[HSE] Sr₂(HF₂)(PF₆)F₂ in P1̄, #2: theoretical band gap = 8.94 eV